DFT results

Compound	Symmetry	Case	Method	Remark	Result
Sr2CuO3	Immm, no. 71	H replacing O (HO) (next to 2 Cu), dopant: H, 16.7%	r²SCAN	-	density of states within about 0.4 eV of the Fermi level 0.174 states/eV per atom
ordered AlP0.875As0.125	Pm, no. 6	Zn replacing Al (ZnAl) (site 7 of 8), site fraction 1/32	r²SCAN	-	computed widest gap near the Fermi level 1.742 eV; computed gap between filled and empty levels 0.000 eV
ScSnO2	R-3m, no. 166	neutral Sc monovacancy (VSc), vs. pure elements, 28 atoms/cell	GGA-PBEsol	-	formation energy 8.31 eV
MgZrTiO5	C2/m, no. 12	-	GGA-PBEsol	-	shear modulus (Hill average) 61.32 GPa; Young's modulus (Hill average) 162.9 GPa; Poisson's ratio (Hill average) 0.328; longitudinal speed of sound in a polycrystal 7.654 km/s; transverse speed of sound in a polycrystal 3.870 km/s
Co4V2Si3Ge	Amm2, no. 38	-	PET-OMat-S (machine-learned potential)	-	formation energy -0.26 eV per atom
Cs2SnBr4I2	I4/mmm, no. 139	(100) slab, 11.9 Å thick film	AM05	-	electron affinity 4.92 eV
Au3In4Sn2	P-3m1	-	HSEsol	-	density of states within about 0.4 eV of the Fermi level 0.321 states/eV per atom
YPt5Al2	I4/mmm, no. 139	(100) slab, 10.2 Å thick film	r2SCAN+SOC	-	density of states within about 0.2 eV of the Fermi level 0.386 states/eV per atom
Y5As3	P6_3/mcm, no. 193	Sc replacing Y (ScY) (15-fold site), site fraction 1/20	GGA-PBEsol	-	substitution energy 0.30 eV
ordered CdSe0.25S0.75	P-43m, no. 215	-	GGA-PBEsol	doubtful	static dielectric constant 10.8
rocksalt SrS	-	neutral H interstitial defect (H(i)), in the sulfur-rich limit, using a cell of 32 atoms	MACE-MPA-0 (machine-learned potential)	-	formation energy 0.96 eV
Nb4W3Mo2	P-3m1, no. 164	-	SevenNet-l3i5 (machine-learned potential)	-	formation energy -0.11 eV per atom
Mg2VO4	Fd-3m	-	r2SCAN+SOC	-	density of states within about 0.4 eV of the Fermi level 0.365 states/eV per atom; largest spin moment on one atom 1.013 μB; largest orbital moment on one atom, in size 0.018 μB
Sr2MgNiIn6	P-3m1	(10-10) surface, 12.0 Å film	r²SCAN	doubtful: the cells may differ in a second way, such as a distortion that only some of them made, so their differences needn't come from the stated change	surface energy 0.56 J/m²
Ti5Al3	Fmmm	-	EAM (force field)	-	shear modulus (Hill average) 22.42 GPa; Young's modulus (Hill average) 61.59 GPa; Poisson's ratio (Hill average) 0.373; longitudinal speed of sound in a polycrystal 5.417 km/s; transverse speed of sound in a polycrystal 2.436 km/s; elastic Debye temperature 314.5 K
Zn2GeSiN4	I-42m, no. 121	neutral Si-on-Ge antisite (SiGe), simulation box of 40 atoms	HSE	-	computed widest gap near the Fermi level 3.312 eV; computed gap between filled and empty levels 3.312 eV
kusachiite (Bi2CuO4)	-	-	HSE	not the ground state	formation energy -1.02 eV per atom
ordered PtS0.2Se1.8	P3m1, no. 156	neutral Se monovacancy (VSe) (site 2 of 9), vs. pure elements, 60 atoms/cell	GAM	doubtful: it includes the strain energy of another functional's geometry	formation energy 0.57 eV
L12 Ni3Ge	-	Li replacing Ge (LiGe), site fraction 1/8	r2SCAN+rVV10	-	density of states within about 0.4 eV of the Fermi level 0.593 states/eV per atom; spin polarisation near the Fermi level -33.62 %; net spin moment of the cell 4.509 μB; largest spin moment on one atom 0.261 μB
Sc2PAs	R-3m	neutral As vacancy, 28-atom cell, from the pure elements	HSE	doubtful: it includes the strain energy of another functional's geometry	formation energy 3.14 eV
Cs2LaAgI6	-	(10-10) film, about 7 Å thick	PBEsol+D3(BJ)	-	electron affinity 2.51 eV
Y3PtIn3Sn2	-	thin film exposing the (10-10) face, ≈13-Å-thick layer with the outermost Sn substituted by Ge, indices in the ordered crystal's lattice basis	GGA-PBEsol	-	density of states within about 0.2 eV of the Fermi level 0.391 states/eV per atom
SrYAgSTe2	Cmcm, no. 63	-	PET-MAD-S 1.6 (machine-learned potential)	-	formation energy -1.59 eV per atom
SrCoSi	P4/nmm	(100) surface, 9.7 Å film	r2SCAN+rVV10	-	work function 3.18 eV